Simulation summary

Q: What does DD-r²SCANH give for a neutral Cl monovacancy (next to 3 Mn) in Mn2MgCl6 (space group C2/m, No. 12) (36-atom cell) (remark: not the ground state)?
A: The calculated HOMO-LUMO gap is 3.278 eV, the net spin magnetic moment per cell is 39 μ_B and the maximum spin magnetic moment on a single atom is 4.657 μ_B.

Q: What does DFT-HSE06 give for P substituting for Te (site 2 of 4) in WMo2Se2Te4 (space group P3m1) (1 in 28)?
A: The calculated HOMO-LUMO gap is 0.499 eV, the net spin magnetic moment per cell is 1 μ_B and the maximum spin magnetic moment on a single atom is 0.196 μ_B.

Q: What does optB88-vdW give for a neutral W monovacancy (next to 3 S and 3 Te) in MoWSTe3 (space group P3m1, No. 156) (48-atom cell)?
A: The calculated HOMO-LUMO gap is 0.037 eV.

Q: What does DFT-HSE06 give for C on the Ge site (site 8 of 8) in Sn3Ge8Si (space group Cm, No. 8) (1 in 24)?
A: The calculated HOMO-LUMO gap is 0.115 eV.